DFT results

With r²SCAN+rVV10, we obtain for SrTe(100)/WSe₂(0001) a work of separation (WoS) of 0.310 J/m2, a shortest interfacial contact distance of 3.61 angstrom and an interface dipole potential step ΔV of -0.0824 eV.